Computed values

In6AlGaSe6S2 (P1) | PBE0 (remark: doubtful: it includes the strain energy of another functional's geometry) | mixing energy relative to In₃GaSe₃S and In₃AlSe₃S in the Cm structure -0.438 meV atom⁻¹